DFT results

According to HSE06+D3, rhombohedral S has a calculated lowest direct bandgap of 3.514 eV.

At the HSE06 level, NaLaAg2Cl6 (space group R3) (at 6 GPa) shows an electron band mass of 0.45 mₑ.

At the HSE06 level, Ca2GaNbO6 (space group No. 87) (cell parameters taken from Sr2GaNbO6) shows a mean NN distance of 2.088 Å and a mean Ca-site bond distance (CN = 12) of 2.797 Å.

According to PBEsol, Ga7N2P2As3 (space group No. 160) has a volume per atom of 18.6 Å³/atom.

According to PBEsol+DMFT, ZnRh2Se4 (space group C2/m) has a maximum long-time d-shell magnetic moment in the paramagnetic phase of 0.000 Bohr magnetons and a largest instantaneous d-shell magnetic moment of 1.186 Bohr magnetons.

According to r2SCAN, CuSn2Sb3 (space group No. 8) (biaxial ε_∥ = +0.5%, (001) plane) has a cell length a of 7.775 Å, a length of lattice vector b of 13.49 Å, a lattice parameter c of 7.729 Å, a mass per unit volume of 5.797 g/cm3, a mean NN distance of 2.676 Å and a shortest Cu–neighbor distance in the first coordination shell of 2.541 Å.

According to r2SCAN, RuPd5 (space group No. 12) has a cell length a of 4.760 Å, a length of lattice vector b of 8.250 Å, a lattice parameter c of 4.753 Å, a mass per unit volume of 11.94 g/cm3, a mean NN distance of 2.721 Å and a β (conventional cell) of 109.4 deg.

According to HSE06, KScS2 (space group No. 5) (cell parameters taken from KAlS2) has an electron band mass of 1.87 mₑ.